At the r2SCAN level, an In atom (bonded to 6 O; to 5 O without the defect; 2.60 Å from the defect) at an O vacancy (charge +2; the missing O was bonded to 3 In and 1 Ga; nearest metals In at 2.3 Å, In at 2.3 Å, Ga at 2.5 Å, In at 2.6 Å and In at 3.4 Å) in amorphous oxide with a metal composition of In:Ga:Zn = 5:1:3 (remark: not checked against measurements; a learned potential made the glass; without the cell's charged background, about 0.2 eV higher per unit of positive charge; with the core hole its sign may differ) shows an initial-state In 1s core-level binding energy shift relative to the In average in the defect-free film of 0.29 eV and a defect-induced initial-state shift in the In 1s binding energy of the same atom of 0.14 eV.

According to r2SCAN-D4//ωB97X-D3(BJ), the gas-phase dissociative electron attachment e⁻ + AlBr3(NCMe) → AlBr2(NCMe)⁻ (as loosely held pieces) + Br (NCMe: acetonitrile) (remark: not checked against measurements) has a thermodynamic threshold (T = 0 K) of 2.64 eV.

At the B2GP-PLYP-D3(BJ)//ωB97X-D3(BJ) level, the gas-phase dissociative ionization e⁻ + AsH2Ph → AsHPh⁺ + H + 2 e⁻ (remark: not checked against measurements) shows a thermodynamic threshold (T = 0 K) of 10.39 eV.

According to rev-vdW-DF2 on r2SCAN+rVV10 geometries, lone Al atom on a substrate-free pristine 1T-TiS₂ single layer (remark: not checked against measurements; assumes that the spin changes freely) has a trans-sheet penetration energy barrier measured from the as-landed position of 2.03 eV and a through-plane migration barrier across the sheet from the deepest site of 2.00 eV.

According to PBE0-D3(BJ)//ωB97X-D3(BJ), the gas-phase dissociative ionization e⁻ + AlMe(OEt) → Al(OEt)⁺ + CH3 + 2 e⁻ (remark: not checked against measurements) has a thermodynamic threshold (T = 0 K) of 10.03 eV.

According to rev-vdW-DF2, CH₃NCH₂ on W(110) (remark: this method missed its lab check) has an Ead (negative = bound) of -2.82 eV and an energy of formation from CH₄(g), NH₃(g) and H₂(g) of 0.28 eV.

According to harmonic transition-state theory on r2SCAN+rVV10//rev-vdW-DF2, the reaction CH3C(CH2)O* → CH3C(CH)O* + H* on N/Ti-terminated TiN(100) (remark: the same calculation in rev-vdW-DF2 missed its lab check on barriers) has a log10(kf/s⁻¹) at 200 °C of -0.6, a log10(kf/s⁻¹) at 300 °C of 1.7, a log10(kf/s⁻¹) at 400 °C of 3.3 and a log10 kb (s⁻¹ per site, unit coverages) at 300 °C of 8.5.

At the PBE0-D3(BJ)//ωB97X-D3(BJ) level, the gas-phase dissociation SbHBr → SbBr + H (remark: not checked against measurements) shows an energy required to break the bond at T = 0 K of 2.44 eV.

At the transition-state theory on rev-vdW-DF2//r2SCAN+rVV10 level, the reaction Si-H* + Si2H6 → Si-SiH3* + SiH4 on H-passivated Si(110) with a single H bonded to every outermost Si atom (1.25 nm² periodic slab, gas held at 10 Pa) (remark: this method missed its lab check on sticking probabilities) shows a log₁₀ of the net reaction rate per surface site (s⁻¹) at 150 °C, side reactions ignored of -24.2, a log₁₀ of the net reaction rate per surface site (s⁻¹) at 250 °C, side reactions ignored of -19.5, a log₁₀ of the net reaction rate per surface site (s⁻¹) at 350 °C, side reactions ignored of -16.2 and a log₁₀ of the net reaction rate per surface site (s⁻¹) at 450 °C, side reactions ignored of -13.8.

According to LAK on r2SCAN geometries, an O atom (neighbours Zn at 2.04 Å (which has 4 O), Zn at 2.07 Å (4 O), In at 2.15 Å (5 O), In at 2.21 Å (6 O); 2.74 Å from the defect) at an O vacancy (charge 0; the missing O was bonded to 2 In and 2 Zn; nearest metals Zn at 1.6 Å, In at 2.0 Å, Zn at 2.1 Å, In at 2.3 Å and Zn at 3.4 Å) in non-crystalline In-Zn oxide of metal composition In:Zn = 1:1 (remark: such values missed their lab check; a learned potential made the glass; it may ionize in a larger cell) has a C_Q(¹⁷O) of 2.31 MHz and a quadrupole asymmetry parameter η of 0.80.

At the ωB97M-V/C-PCM//B3LYP-D4 level, the wet-etch step in which F⁻(aq) cleaves the Si-Si bond of SiH(GeH₃)(SiH₃)-SiH₃ (cluster model of SiGe) (extra explicit waters: 3, etchant: 1 M, mechanism: associative) (remark: this method missed its lab check; no saddle was found, so a constrained structure stands in for it) shows a ΔG‡ of TS2 (Si–Si scission, 25 °C) measured from the separated reactants of 103.4 kJ mol⁻¹.

According to HSE06 ΔSCF on r2SCAN geometries, the metal atom (of those within 4 Å) whose 1s level changes most at an O vacancy (charge +2) in amorphous oxide with a metal composition of In:Ga:Zn = 2:1:2 (remark: not checked against measurements; a learned potential made the glass; without the cell's charged background, about 0.2 eV higher per unit of positive charge; some sites include a lasting rearrangement of the glass) has a mean In 3d core-level binding-energy shift over 9 In sites (relative to the In mean in the defect-free film) of 0.59 eV, a min. ΔBE(In 3d) (9 In sites, vs. mean In BE of the defect-free film) of 0.20 eV, a XPS binding-energy shift of In 3d from the indium average in the defect-free film (highest value among 9 sites where the probed atom is In) of 0.88 eV, an avg. ΔBE(In 3d) (3 sites bonded to 4 O, vs. mean In BE of the defect-free film) of 0.65 eV, an avg. ΔBE(In 3d) (4 sites bonded to 5 O, vs. mean In BE of the defect-free film) of 0.54 eV and a mean Zn 2p core-level binding-energy shift over 5 Zn sites (relative to the Zn mean in the defect-free film) of -0.02 eV.

According to r2SCAN+rVV10//rev-vdW-DF2, Si-terminated IrSi(011) slab (axes b < a < c) carrying adsorbed CH₃CH (remark: the same calculation in rev-vdW-DF2 missed its lab check) has a formation energy ΔEf with respect to gaseous CH₄ and H₂ of 1.20 eV.

At the r2SCAN on r2SCAN+rVV10 geometries level, a surface Zr atom (bonded to 8 O; 1.9 Å below the adsorbate-free surface's top heavy atom) beside intact adsorbed HCOOH on hydroxyl-covered monoclinic ZrO₂(-111) with a bridging OH density of 4.5 × 10¹⁴ cm⁻² (areal coverage of 0.75 per square nanometer) (remark: at best metastable, as a reacted form is lower; a bond of the surface opens) shows a Zr Bader charge (ground state) of 2.67 e and a final-state Bader charge of Zr, including the core-hole charge of 2.71 e.

At the a collision-limit estimate on ωB97M(2)//PBE0-D3(BJ) level, the gas-phase reaction Nb(NtBu)(OtBu)3 → Nb(NtBu)(OtBu)2 + OtBu (remark: not checked against measurements) shows a log₁₀ of the upper-bound high-pressure-limit rate coefficient in s⁻¹ at 200 °C of -29.3, a log₁₀ of the upper-bound high-pressure-limit rate coefficient in s⁻¹ at 300 °C of -20.4 and a log₁₀ of the upper-bound high-pressure-limit rate coefficient in s⁻¹ at 400 °C of -14.1.

According to optB88-vdW//rev-vdW-DF2, the Rh₂Si(102) surface [Pnma] (outer planes as cut: Rh/Rh/Si/Si at depths of 0.0/0.5/0.7/0.9 Å, axes: 5.5 × 3.9 × 7.4 Å) (remark: not checked against measurements) has a surface energy γ (at mid-range chemical potentials) of 2.05 J/m2.

According to r2SCAN-D4//ωB97X-D3(BJ), the gas-phase ion-pair formation e⁻ + AlHMe → AlMe⁺ + H⁻ + e⁻ (remark: not checked against measurements) has a thermodynamic threshold (T = 0 K) of 9.08 eV.

According to r2SCAN, an O atom (bonded to 2 Ga and 1 Zn; to 1 In, 1 Ga and 1 Zn without the defect; 3.45 Å from the defect) at interstitial H (charge -1; as a hydroxyl; nearest metals Ga at 2.4 Å, In at 2.5 Å, In at 2.7 Å, In at 2.9 Å and In at 3.1 Å) in amorphous InGaZnO₄ (remark: such values missed their lab check; a learned potential made the glass; metals trap two of the electrons, and in HSE06 such forms are almost never as stable as charge +1; includes a lasting rearrangement of the glass) has a C_Q(¹⁷O) of 4.41 MHz and a quadrupole asymmetry parameter η of 0.31.

At the r2SCAN+rVV10 level, a regular Hf-O bond near the interface of amorphous HfO2 on amorphous InGa3Zn2O8 (3.0 Å into the amorphous HfO2 from interface 1, total charge 0, reaction: Hf-O + H2O → Hf-OH + H-O) (remark: one path at one site in one model; a route with other bond changes is lower; may include a change elsewhere in the stack; the reactants have a lower arrangement; not checked against measurements) shows a ΔE‡ (forward) of 1.09 eV.

At the HSE06-D3(BJ)//r2SCAN+rVV10 level, the reaction [CHO2]* + Ru(tmm)(CO)3 → [CHO2]Ru(tmm)(CO)2* + CO (Ru(tmm)(CO)3 = tricarbonyl(trimethylenemethane)ruthenium) at a full inhibitor layer of HCOOH (bound by HCOOH + NH2* → CHO2* + NH3; 4.3 per nm²) on a-Si₃N₄ with 4.3 NH₂/nm² and 4.3 NH/nm² (lateral cell area: 1.16 nm²) (remark: not checked against measurements; an unconfirmed saddle; its edge-sharing tetrahedra may be unusually reactive; one patch of a glass that a learned potential made; the slab has a lower form) shows a saddle-point energy relative to the isolated reactants of 1.25 eV and a ΔE‡ (from the adsorbed state) of 1.90 eV.

According to r2SCAN+rVV10//rev-vdW-DF2, CO_ads → C_ads + O_ads on Mo(110) (C precoverage = 8.9 nm⁻²) (simulation cell of 1.12 nm² in the surface plane) (remark: the same calculation in rev-vdW-DF2 missed its lab check on clean surfaces' barriers; the surface itself rearranges; the layer rearranges into a higher form than its reference, and a lower one may exist; the layer has a lower arrangement that the search missed; may include a further rebuilding of the surface) has an intrinsic activation energy of the surface step, from the adsorbed reactant of 0.80 eV and a reverse activation barrier from the separately adsorbed products of 2.58 eV.

At the PBE0-D3(BJ) level, the gas-phase reaction GaCl2(NEtMe) → GaCl2(NHMe) + C2H4 (remark: not checked against measurements) shows a ΔH‡ (298 K), one step of 288.1 kJ mol⁻¹ and a ΔS‡ (298 K, 1 bar), one step of -3 J/(mol K).

According to PBE0-D3(BJ)/SMD//B3LYP-D4, the H₃PO₄-assisted aqueous reaction Si(OSiH₃)₂(NH₂)-NHSiH₃ + H2O (Si–N cleavage, Si oxynitride cluster model) (extra explicit waters: 3, etchant: 1 M, mechanism: associative) (remark: this method missed its lab check) has a Gibbs free energy of association of the separated reactants into the reactant complex at 25 °C of -0.7 kJ mol⁻¹, a free energy of the Si–O bond-forming transition state TS1 relative to the isolated reactants at 25 °C of 15.7 kJ mol⁻¹, a G_rel of the 1st intermediate (adduct, T = 25 °C, referenced to separated reactants) of -23.6 kJ mol⁻¹, a Gibbs free energy of the second transition state (H transfer) relative to the separated reactants at 25 °C of 12.7 kJ mol⁻¹, a Gibbs free energy of the second intermediate (adduct) relative to the separated reactants at 25 °C of -20.2 kJ mol⁻¹ and a ΔG‡ for Si-O bond formation via TS3 measured from the separated reactants at 25 °C of 11.0 kJ mol⁻¹.

According to r2SCAN-D4//ωB97X-D3(BJ), the gas-phase dissociative ionization e⁻ + Hf(NMe2)2(OH)2 → Hf(NMe2)2(OH)⁺ + OH + 2 e⁻ (remark: not checked against measurements) has a thermodynamic threshold (T = 0 K) of 11.14 eV.

According to LAK on r2SCAN geometries, an O atom (bonded to 3 In and 1 Zn; 2.89 Å from the defect) at an O vacancy (charge 0; the missing O was bonded to 2 In and 2 Zn; nearest metals Zn at 1.7 Å, In at 1.7 Å, In at 2.3 Å, Zn at 3.0 Å and Ga at 3.5 Å) in amorphous oxide with a metal composition of In:Ga:Zn = 1:1:2 (remark: such values missed their lab check; a learned potential made the glass; the structure isn't a minimum in HSE06) has a C_Q(¹⁷O) of 1.25 MHz.

According to PBEsol, wurtzite GaN doped with 16.7% La on the cation sites ((0001) thin film under -1% biaxial strain, one quasirandom Ga₄₀La₈N₄₈ supercell, monodomain state) (remark: not checked against measurements) has a piezoelectric coefficient e33 of 0.82 C/m², a piezoelectric coefficient e31 of -0.61 C/m², a piezoelectric coefficient e15 of -0.52 C/m² and a clamped-film piezoelectric coefficient e31,f of -0.92 C/m².

At the ωB97X-D3(BJ) level, gaseous NbEtF4 (name: ethyltetrafluoroniobium) shows a zero-point energy of 2.026 eV.

At the HSE06 level, interstitial hydrogen near the interface between amorphous Al₂O₃ and the underlying amorphous InGa₃Zn₂O₈ (z = 3.0 Å into a-InGa₃Zn₂O₈ (z = 0 at interface 2), nearest bonded atoms 1 O at q = +1, 1 Ga and 1 In at q = -1) (remark: one site in one model; one charge is only metastable; its depth differs with its charge; this method missed its lab check) shows a defect level (+1/0) above EV of a-InGa₃Zn₂O₈ of 7.01 eV, a conduction band minimum of amorphous InGa₃Zn₂O₈ minus the (+1/0) charge transition level of -4.15 eV, a defect level (+1/0) above EV of a-Al₂O₃ of 6.62 eV and a conduction band minimum of amorphous Al₂O₃ minus the (+1/0) charge transition level of -1.18 eV.

According to PBE0-D3(BJ)//ωB97X-D3(BJ), the gas-phase electron-impact dissociative ionization NbOBr₃ + e⁻ → O⁺ + NbBr₃ + 2e⁻ (remark: not checked against measurements) has a thermodynamic threshold (T = 0 K) of 21.10 eV.

According to B2GP-PLYP-D3(BJ)//ωB97X-D3(BJ), gaseous CF3Cl (name: chlorotrifluoromethane) (remark: not checked against measurements) has an adiabatic electron affinity (anion strongly elongated) of 0.45 eV.

According to r2SCAN + harmonic transition-state theory, a Si dangling bond (backed by three N) near the interface of Si3N4 on the polar faces of GaN (5.1 Å into the amorphous Si3N4 from interface 2, the N face, (000-1), of GaN against Si3N4, total charge 0, reaction: Si• + NH3 → Si-NH2 + H) (remark: one path at one site in one model; the bonds that change differ from those named; the released atom ends up bonded, not free; a carrier stays in the bands, so the reacting atoms have another charge; only H's modes are counted; no tunnelling; not checked against measurements) has a kH/kD for the forward reaction at 125 °C of 4.1, a kH/kD for the forward reaction at 400 °C of 2.4, a hydrogen/deuterium rate ratio of the back reaction at 125 °C of 3.7 and a hydrogen/deuterium rate ratio of the back reaction at 400 °C of 2.3.

According to r2SCAN+rVV10//rev-vdW-DF2, acac adsorbed on Si-terminated CoSi2(111) precovered with 4.0 Si per nm² (1.49 nm² cell, acac: acetylacetonate) (remark: the same calculation in rev-vdW-DF2 missed its lab check on clean surfaces; the surface itself rearranges) has an energy of formation from CH₄(g), H₂O(g) and H₂(g) of 4.64 eV.